Computed values

Compound, System, Theory, Remark, Result
AlMe2Cl adsorbed on amorphous HfO2 with 6.7 OH per nm², "coverage 0.84 per nm², intact", RPBE-D3//r²SCAN+rVV10, "not checked against measurements; one small patch, and a learned potential made the glass", adsorption energy (against half a free [AlMe2Cl]2 molecule) -1.24 eV
"AlCl₃ adsorption on fluorinated bixbyite In₂O₃(111), bridging F coverage 3.4 nm⁻²", "coverage 0.56 × 10¹⁴ cm⁻², molecular state", ωB97M-V//r²SCAN+rVV10, not checked against measurements; a bond of the surface opens, adsorption energy (against half a free Al2Cl6 molecule) -2.15 eV
AlMe2Cl adsorbed on amorphous SiO2 with 4.1 Si-CH3 per nm², "coverage 0.69 × 10¹⁴ cm⁻², molecular state", RPBE-D3//r²SCAN+rVV10, "not checked against measurements; one small patch, and a learned potential made the glass", adsorption energy (against half a free [AlMe2Cl]2 molecule) -0.26 eV
B adsorbed on Al(111), "2.0 boron atoms per square nanometre, energetically most favourable site", RPBE on rescaled rev-vdW-DF2 geometries, "the same calculation in rev-vdW-DF2 missed its lab check on pure metals; a whole plane shifted sideways, so it may depend on the slab's size", "adsorption energy (B taken from gaseous BH3 minus 3/2 H2, negative if exothermic) 0.48 eV"
AlCl₃ on a Si(100)-(2×1) slab whose dimer atoms each carry one F, "coverage 0.85 × 10¹⁴ cm⁻², molecular state", r²SCAN+rVV10, "not checked against measurements; at best metastable, as a reacted form is lower in r2SCAN+rVV10", adsorption energy (against half a free Al2Cl6 molecule) -0.33 eV
"AlMe3 adsorbed on GaN(0001), with NH2 on three in four of the top Ga atoms and NH3 on the rest", "coverage 0.95 × 10¹⁴ cm⁻², molecular state", ωB97M-V//r²SCAN+rVV10, not checked against measurements; the slab has an unscreened polarization field, adsorption energy (against half a free Al2Me6 molecule) -0.65 eV
BH₃ adsorbed on hydroxylated α-Al₂O₃(0001) with 15.3 × 10¹⁴ bridging OH per cm², "coverage 0.73 × 10¹⁴ cm⁻², molecular state", ωB97M-V//r²SCAN+rVV10, not checked against measurements, adsorption energy (against half a free B2H6 molecule) -0.66 eV
S adsorbed on Ir(111), "1.7 sulfur atoms per square nanometre, energetically most favourable site", r²SCAN+rVV10 on rescaled rev-vdW-DF2 geometries, the same calculation in rev-vdW-DF2 missed its lab check on pure metals, "adsorption energy (S taken from gaseous H2S minus H2, negative if exothermic) -2.43 eV"
"BH3 adsorbed on hydroxylated anatase TiO2(001), with 4.7 terminal OH per nm²", "coverage 0.78 per nm², intact", RPBE-D3//r²SCAN+rVV10, "not checked against measurements; the real surface's reconstruction is left out; at best metastable, as a reacted form is lower in r2SCAN+rVV10", adsorption energy (against half a free B2H6 molecule) -0.06 eV
BH₃ adsorption complex on clean Ru(0001), "coverage 0.99 × 10¹⁴ cm⁻², molecular state", RPBE, the same calculation in r2SCAN+rVV10 missed its lab check, adsorption energy (against half a free B2H6 molecule) -1.49 eV
"AlMe2Cl adsorbed on AlN(0001), with three F for every four top Al atoms", "coverage 1.00 × 10¹⁴ cm⁻², molecular state", r²SCAN+rVV10, "not checked against measurements; the slab has an unscreened polarization field; at best metastable, as a reacted form is lower in r2SCAN+rVV10; a bond of the surface opens", adsorption energy (against half a free [AlMe2Cl]2 molecule) -2.67 eV
"one CH₄ molecule on free-standing nanoporous monolayer h-BN (one six-atom ring removed, 6 rim atoms each terminated by one H)", -, RPBE-D3(0) on r²SCAN+rVV10 geometries, r2SCAN+rVV10 missed its lab check on the few such cases measured, "adsorption energy (in its physisorption well on the way out, negative if bound) -0.145 eV; adsorption energy (in its physisorption well on the way in, negative if bound) -0.141 eV"
atomic C on the Si-terminated NbSi2(10-12) surface, "1.0 C atoms/nm², most stable site", BEEF-vdW on rescaled rev-vdW-DF2 geometries, the same calculation in rev-vdW-DF2 missed its lab check on pure metals, "adsorption energy (C taken from gaseous CH4 minus 2 H2, negative if exothermic) 1.89 eV"
adsorbed H atom on CoSi₂(110) with mixed Co–Si termination, "1.2 hydrogen atoms per square nanometre, energetically most favourable site", rev-vdW-DF2, this method missed its lab check on pure metals, "adsorption energy (H taken from gaseous ½ H2, negative if exothermic) -0.25 eV"
"one O2 molecule on free-standing monolayer 1H-WS2 with two S vacancies, one in each face and as close as they can be", -, RPBE-D3(0) on r²SCAN+rVV10 geometries, r2SCAN+rVV10 missed its lab check on the few such cases measured; the molecule can also react with the sheet, "adsorption energy (in its physisorption well, negative if bound) -0.153 eV"
clean GaAs(001)-β2(2×4), "reaction As2(g) → As2* (adsorption of a growth species), 2.55 nm² cell", r²SCAN+rVV10, not checked against measurements, adsorption energy (negative if bound) -1.45 eV